Calculated properties

* Ge$_{3}$N$_{4}$ (space group I$\bar{4}$3d): DFT (PBEsol) calculated direct band gap 1.917 eV
* HfZrO$_{4}$ (space group P2$_{1}$/m), -1.6% biaxial strain parallel to (001): DFT (PBEsol) electron effective mass m* 0.78 m_0
* InPb (space group R$\bar{3}$m): DFT (PBE) N(E$_{F}$) 0.467 states/eV per atom, ⟨v$_{F}$⟩ 11.88 10⁵ m/s, Voigt–Reuss–Hill shear modulus 8.02 GPa, VRH Young's modulus 22.46 GPa, elastic constant C$_{11}$ 51.25 GPa, elastic constant C$_{12}$ 31.35 GPa
* Mn$_{2}$AuSi (space group P4/mmm): PET-OMat-S (machine-learned potential) Voigt–Reuss–Hill shear modulus 35.99 GPa, VRH Young's modulus 98.11 GPa, elastic constant C$_{11}$ 212.8 GPa, elastic constant C$_{12}$ 80.54 GPa, elastic constant C$_{13}$ 101.9 GPa, elastic constant C$_{33}$ 120.0 GPa
* Ge$_{2}$ZnO$_{3}$ (space group P4mm): rev-vdW-DF2 density ρ 4.787 g/cm3, mean nearest-neighbour distance 2.041 Å, unit-cell edge length a 3.730 Å, unit-cell edge length c 12.89 Å, ⟨d⟩ from the Ge site to its 4 NNs 2.108 Å
* GaAlNP (space group P3m1), +0.8% biaxial strain parallel to (0001): r2SCAN meta-GGA frequency of the lowest Γ-point optical mode (negative values denote imaginary frequencies) 79.71 1/cm
* In$_{3}$P$_{2}$As (space group Imm2), uniaxially strained by +3% along [100]: PET-OMat-S (machine-learned potential) total energy per atom referenced to zero strain 5.662 meV/atom, uniaxial normal stress (compression negative) 2.206 GPa
* Mo$_{2}$SSe$_{3}$ (space group P$\bar{3}$m1): PBE+D3(BJ) frequency of the lowest Γ-point optical mode (negative values denote imaginary frequencies) 21.05 1/cm